DFT results

At the DFT (PBEsol) level, Cu(Zn) in a sheet of ZnIn2Se4 (zinc indium selenide) (on 1 of 4 sublattice sites) (remark: doubtful: the moment doesn't fit the electron count, so bands are partly filled on this k-mesh) shows a net spin magnetization integrated over the cell of 0.734 μ_B and a largest on-site spin moment of 0.182 μ_B.
At the DFT (PBEsol) level, Ag(W) in tungsten aluminum oxide WAlO4 [#12] (on 1 of 8 sublattice sites) shows a net spin magnetization integrated over the cell of 1 μ_B and a largest on-site spin moment of 0.433 μ_B.